Computed values

MACE-MPA-0 (machine-learned potential) run on Nb₂Ru₃Sn₂ (space group #160) finished: V/N = 17.6 Å³/atom
DFT-LDA run on HfZr2NbN4 (space group Pmmm) finished: electronic DOS in a window of about ±0.2 eV centered on the Fermi energy = 0.324 states/eV per atom
r2SCAN meta-GGA run on gamma-TaNO, (100) plane strained biaxially by -1.2% finished: longest center-to-vertex distance in the N coordination polyhedron = 2.210 Å, out-of-plane strain ε_⊥ for the (100) orientation = 1.295 %
HSE06 hybrid DFT run on Mg2Cd4S3Se3 (space group P3m1) finished: calculated E_gap = 2.05 eV